Within r²SCAN+rVV10, a freestanding (11-20)-oriented α-Al2O3 (corundum structure, R-3c) film 6 cation layers thick (each surface loses 2 O per 36 Å² cell and gains 2 F per O lost, hkl referred to a 4.8 × 4.8 × 13.0 Å cell) (remark: not checked against measurements; the k-mesh can miss a band edge) is found to have an electron affinity (from the bulk band edge, mean of both faces) of 2.45 eV.
Within transition-state theory on r²SCAN+rVV10, the reaction [C4H9S]* + Hf(NMe2)4 → NMe2* + [C4H9S]Hf(NMe2)3 (Hf(NMe2)4 = tetrakis(dimethylamido)hafnium) at a full inhibitor layer of butanethiol (bound by BuSH + OH* → C4H9S* + H2O; 5.2 per nm²) on amorphous InGaZnO4 with 6.9 OH per 100 Å² of surface (surface cell area 1.16 nm², p = 10 Pa) (remark: not checked against measurements; a higher saddle may lie on the way; from a constrained structure, not a true saddle; one patch of a glass that a learned potential made; the slab has a lower form; with estimated vibrations) is found to have a Arrhenius activation energy of the reaction from the adsorbed state (250 °C) of 2.26 eV, a log10 of the prefactor of the reaction from the adsorbed state in s⁻¹ (250 °C) of 9.6, a log10 of the rate constant of the reaction from the adsorbed state in s⁻¹ (250 °C) of -12.2, a log10 of the reverse rate constant in s⁻¹ (250 °C) of 0.1 and a log10 of the reaction probability per collision (250 °C) of -25.5.
NiAs-type ScTe in P63/mmc was studied in RPBE + Boltzmann transport with electron-phonon scattering (remark: the same calculation in r2SCAN missed its lab check; without dispersion, so weakly bound layers or chains may lie too far apart), where its phonon-limited resistivity at 295 K (along a) equals 72.5 μΩ cm, its phonon-limited resistivity at 295 K (along c) equals 36.7 μΩ cm, its phonon-limited resistivity at 295 K (from the conductivity's mean over directions) equals 54.7 μΩ cm and its electron mean free path at 295 K, as ρλ over the phonon-limited resistivity equals 3.60 nm.
The reaction O-[C5H15N2Si]* + Ru(EtCp)2 → O-Ru(EtCp)* + [C5H15N2Si]EtCp (Ru(EtCp)2 = bis(ethylcyclopentadienyl)ruthenium) at a full inhibitor layer of tris(dimethylamino)(methyl)silane (bound by SiMe(NMe2)3 + H* → SiC5H15N2* + C2H7N; 1.4 per nm²) on amorphous SiO2 with 4.1 OH per 100 Å² of surface (1.45 nm² surface unit cell) was studied in rev-vdW-DF2//r²SCAN+rVV10 (remark: not checked against measurements; from a constrained structure, not a true saddle; one patch of a glass that a learned potential made; the slab has a lower form), where its transition-state energy (relative to the separated reactants) equals 3.97 eV and its activation barrier (from the adsorbed state) equals 4.78 eV.
A loss peak (mostly the Si-H stretch of SiH bonded to three Si) in the infrared difference spectrum (after less before, reacting groups only, field normal to the surface, 20 cm-1 line width) of the step Si-H* + MoO2Cl2 → Si-MoO2Cl* + HCl on H–Si(110) (one Si–H bond per surface Si) (1.3 nm² supercell) was studied in r²SCAN+rVV10 (remark: the product may have lower forms), where its harmonic wavenumber equals 2150 cm-1.
the decomposition of surface-bound CH3N to surface-bound CH3 and nitrogen adatom on Cu(111) was studied in optB88-vdW//rev-vdW-DF2 (remark: the same calculation in rev-vdW-DF2 missed its lab check), where its activation barrier from the adsorbed reactant equals 2.13 eV.
Within r²SCAN+rVV10, the reaction O-H* + BuCHCH2 → O-(BuCHCH2·H)* (BuCHCH2 = 1-hexene) on amorphous HfO2 with 6.7 OH per 100 Å² of surface (1.19 nm² surface unit cell) (remark: this method missed its lab check on barriers; one patch of a glass that a learned potential made) is found to have an activation barrier (from the adsorbed state) of 1.68 eV and a transition-state energy (relative to the separated reactants) of 0.80 eV.
Within r²SCAN+rVV10//rev-vdW-DF2, the reaction NH2* + O* → NH* + OH* on Al-terminated Al3Ti(110) (remark: the same calculation in rev-vdW-DF2 missed its lab check) is found to have an activation barrier from the separately adsorbed reactants of 0.87 eV.
The reaction benzotriazole → C6H5N3* (with its ring open) on bare W(110) (1.13 nm² cell) was studied in rev-vdW-DF2//r²SCAN+rVV10 (remark: r2SCAN+rVV10 missed its lab check on barriers), where its activation barrier (from the adsorbed state) equals 0.08 eV and its transition-state energy (relative to the separated reactants) equals -3.66 eV.
an O vacancy with added F near the interface of orthorhombic Hf0.5Zr0.5O2(100) on amorphous SiO2 (orthorhombic Hf0.5Zr0.5O2 side, distance to interface 1 = 0.3 Å) was studied in HSE06 hybrid DFT (remark: one site in one model), where its net spin moment (charge state -1) equals 0.00 μB, its length of the F atom's shortest bond, to Si (charge state -1) equals 1.647 Å and its intrinsic atomic orbital (IAO) charge of the F atom (charge state -1) equals -0.48 e.
An O atom (bonded to 2 In, 1 Ga and 1 Zn; 3.56 Å from the defect) at an O vacancy (charge +2; the missing O was bonded to 2 In and 2 Zn; nearest metals In at 2.4 Å, Zn at 2.7 Å, In at 2.8 Å, Zn at 3.2 Å and In at 3.6 Å) in amorphous 2:1:2 indium-gallium-zinc oxide was studied in r2SCAN meta-GGA (remark: not checked against measurements; a learned potential made the glass; includes a lasting rearrangement of the glass; without the cell's charged background, about 0.2 eV higher per unit of positive charge; with the core hole its sign may differ), where its initial-state O 1s binding-energy shift (relative to its element's mean in the defect-free film) equals 0.34 eV and its initial-state O 1s binding-energy shift (relative to the same atom without the defect) equals -0.02 eV.
Within transition-state theory on RPBE//r²SCAN+rVV10, the reaction GaH(g) + H* → GaH2* (insertion in a surface bond) at a surface Al atom on AlN(0001) with adsorbed H (H adatoms at 0.75 per surface atom, 1.00 nm² cell) (remark: not checked against measurements) is found to have a log10 of the rate constant of crossing the barrier in s⁻¹ (from the adsorbed state, 1100 °C) of 9.0, a log10 of the rate constant of crossing the barrier in s⁻¹ (from the adsorbed state, 1350 °C) of 9.6 and a log10 of the rate constant of crossing the barrier in s⁻¹ (from the adsorbed state, 1600 °C) of 10.2.
a vacancy on the O sublattice at the 180° ferroelectric domain wall on (010) in polar orthorhombic (Pca2₁) Hf0.5Zr0.5O2 (with the tetragonal pattern kept and the polar layers in register, cations ordered in planes that alternate along c, at +1% biaxial strain across the polar axis, charge +2, defect at (0.25, 0.75, 0.25) of the non-polar parent's cell, 3-fold O site, one defect per 53 Å² of wall) was studied in PBEsol on r²SCAN+rVV10 geometries (remark: not checked against measurements; the periodic cell distorts the wall's potential step; the wall slides freely from some places; the wall is held partway through a step, so it depends on the defects' spacing; uncorrected for its images' field, which can attract the wall), where its binding energy to the wall (positive if they attract) equals 0.485 eV.
Cu segregated at the Σ7 (321)[-111] symmetric tilt grain boundary in fcc Ir (solute replacing Ir at 0.5 Å from the GB plane, coverage of 1 atom per 0.83 nm²) was studied in r2SCAN meta-GGA (remark: this method missed its lab check), where its segregation energy from a substitutional site in bulk Ir (negative if bound) equals -0.08 eV.
interstitial H near the Al2O3/GaN(0001) interface (Al2O3 on N-face GaN(000-1), interface 2, 3.5 Å deep in the GaN, 1 N neighbours for q = +1, 3 Ga for q = -1) was studied in HSE06 hybrid DFT (remark: one site in one model; one charge is only metastable; the H stays a proton, with its electrons on the stack's own atoms; its depth differs with its charge; this method missed its lab check), where its transition level above valence band of GaN (+1/0) equals 4.18 eV, its transition level below conduction band of GaN (+1/0) equals -0.97 eV, its transition level above valence band of amorphous Al2O3 (+1/0) equals 5.65 eV and its transition level below conduction band of amorphous Al2O3 (+1/0) equals -0.22 eV.
the Σ13 (320)[001] symmetric tilt grain boundary in bcc Mo was studied in r2SCAN meta-GGA (remark: not checked against measurements), where its work of separation equals 4.63 J/m².